DFT results

Within r2SCAN+rVV10, the ligand transfer F* + Ga(CH3)3 → CH3* + GaF(CH3)2, which hands CH3 to a top Si atom (originally bonded to 3 O and 1 F) on non-crystalline SiO<sub>2</sub> with 4.1 F atoms per square nanometre (lateral cell area of 1.45 nm²) (remark: one patch of a glass that a learned potential made; the surface is metastable, as it has a lower form) is found to have a zero-point energy correction to the activation barrier, relative to the adsorbed state of 0.04 eV, a zero-point contribution to the energy of the transition state above the separated reactants of 0.07 eV, a ZPE contribution to the adsorption energy of the unreacted adsorbed state of 0.04 eV and a ZPE(separated products) − ZPE(separated reactants) of 0.03 eV.